At the rev-vdW-DF2 level, SiH3SiH2* on Si-precovered Mo(110), 10.7 Si nm⁻² (periodic surface cell of 1.12 square nanometres) shows a net Bader charge on the adsorbate of 0.16 e, a work function change on adsorption of -0.20 eV and a highest harmonic wavenumber of the adsorbate of 2158 cm-1.
According to r2SCAN+rVV10, GeH4 adsorbed on the α-cristobalite SiO2 (101) surface (4.9 single silanols nm⁻²) (intact molecule, surface coverage 0.61 nm^-2) has a net Bader charge on the adsorbate of 0.02 e and a vacuum level shift on adsorption of -0.08 eV.
At the rev-vdW-DF2 level, CH3CHC adsorbed on the Si-terminated (112) surface of tetragonal MoSi2 (remark: the surface itself rearranges) shows a net Bader charge on the adsorbate of -1.53 e, a work function change on adsorption (one adsorbate per 1.24 nm²) of -0.36 eV and a highest harmonic wavenumber of the adsorbate of 3008 cm-1.
At the rev-vdW-DF2 level, the CH2C(C)C(C)CHCHC/Ru(0001) adsorption system shows a net Bader charge on the adsorbate of -1.50 e, a work function change on adsorption (one adsorbate per 1.02 nm²) of -0.68 eV and a highest harmonic wavenumber of the adsorbate of 3114 cm-1.
According to rev-vdW-DF2, CH2* on C-precovered Ir(111), 3.9 C nm⁻² (periodic surface cell of 1.03 square nanometres) (remark: an adsorbed state may be short-lived; the search may have missed a lower arrangement of the layer) has a net Bader charge on the adsorbate of -0.14 e, a work function change on adsorption of -0.25 eV and a highest harmonic wavenumber of the adsorbate of 3040 cm-1.
According to r2SCAN+rVV10, SnCl4 adsorbed on bare TiN(100) (coverage 0.86 per nm², intact) has a net Bader charge on the adsorbate of -1.49 e and a work function change on adsorption of 1.12 eV.
According to r2SCAN+rVV10, SnF4(ads) on clean Cu(111) (intact molecule, surface coverage 1.14 nm^-2) (remark: partly dissociated, with a bond stretched by over 18%) has a net Bader charge on the adsorbate of -1.50 e and a work function change on adsorption of -0.23 eV.
At the rev-vdW-DF2 level, SiH3SiH2SiH2 on Si-terminated TiSi(210) (b < c < a setting) (remark: an adsorbate has partly split) shows a net Bader charge on the adsorbate of -0.89 e, a work function change on adsorption (one adsorbate per 0.97 nm²) of 0.17 eV and a highest harmonic wavenumber of the adsorbate of 2084 cm-1.